cubic double perovskite NbGdBa2O6 was studied in r2SCAN meta-GGA (remark: has imaginary modes), where its softest phonon mode frequency (negative if unstable) equals -102 cm-1 and its max. phonon frequency equals 808 cm-1. ordered BeTe0.5S0.5 in #122 was studied in r2SCAN meta-GGA, where its highest electromechanical coupling k² in the thickness-shear mode equals 1.5 %, its largest thin-film piezoelectric coefficient e_31,f equals 0.27 C/m² and its maximum piezoelectric energy-harvesting figure of merit (FOM) equals 1.0 GPa. Cr2MnS4 in #12 (600 K) was studied in r2SCAN meta-GGA, where its median mean free path Λ of thermal energy carriers equals 9.9 nm, its median group velocity of heat-carrying phonons equals 3.0 km/s and its median lifetime of heat-carrying phonons equals 3.3 ps. SrVTeO6 in P-31c was studied in r2SCAN meta-GGA, where its Sr RMS displacement per axis at 0 K equals 0.043 Å, its V RMS displacement per axis at 0 K equals 0.040 Å, its Te RMS displacement per axis at 0 K equals 0.032 Å and its O RMS displacement per axis at 0 K equals 0.058 Å. ordered CaSe0.25S0.75 in #13 was studied in r2SCAN meta-GGA, where its average on-site IFC (Ca) equals 86 N/m, its average on-site IFC (Se) equals 97 N/m and its average on-site IFC (S) equals 89 N/m. Bi4Te3Se3 in R3m was studied in r²SCAN+rVV10 and r²SCAN (remark: signs depend on the cell's orientation), where its piezoelectric stress constant (e15) equals -0.14 C/m², its piezoelectric stress constant (e22) equals -0.12 C/m², its piezoelectric stress constant (e31) equals -0.09 C/m² and its piezoelectric stress constant (e33) equals -0.24 C/m². YGeF7 in #14 was studied in r2SCAN meta-GGA, where its average on-site IFC (Y) equals 258 N/m, its average on-site IFC (Ge) equals 600 N/m and its average on-site IFC (F) equals 154 N/m. Within r²SCAN+SOC, electrons in Sn(NH2)2F2 in C2/m is found to have a Seebeck coefficient (1e+18 cm⁻³ doping, 600 K) of -475 μV K⁻¹, a Seebeck coefficient (1e+19 cm⁻³ doping, 600 K) of -280 μV K⁻¹ and a Seebeck coefficient (1e+20 cm⁻³ doping, 600 K) of -111 μV K⁻¹. Within r2SCAN meta-GGA, CaMgTe2O6 in #15 (300 K) is found to have a phonon frequency at which cumulative κ_lat reaches 50% of the total of 49 cm-1 and a phonon frequency at which cumulative κ_lat reaches 90% of the total of 273 cm-1. A15 OsMo3 in #223 was studied in r2SCAN meta-GGA, where its T_c using a Morel–Anderson pseudopotential μ* of 0.10 equals 19 K and its T_c using a Morel–Anderson pseudopotential μ* of 0.16 equals 15 K. YCuF5 in C2/c was studied in r2SCAN meta-GGA, where its average phonon frequency of the Y atoms equals 202 cm-1, its average phonon frequency of the Cu atoms equals 217 cm-1 and its average phonon frequency of the F atoms equals 275 cm-1. AlLaBa2S5 in #36 was studied in r2SCAN meta-GGA (remark: signs depend on the cell's orientation), where its SHG tensor component d32 equals 3.99 pm/V, its SHG tensor component d33 equals 2.90 pm/V and its SHG tensor component d31 equals -2.35 pm/V.